Calculated properties

When a free-standing (111) film of 3 cation layers cut from polar orthorhombic (Pca21) HfO2 (polar axis c, in-plane lattice relaxed, with areas as cut, bare) is calculated with HSE06 on r²SCAN+rVV10 geometries (remark: not checked against measurements), the E_rel of the parent crystal (reference: bulk monoclinic P21/c) is 72.4 meV per cation and the vacuum level on the side the polarization points toward minus that on the opposite side is -1.47 eV.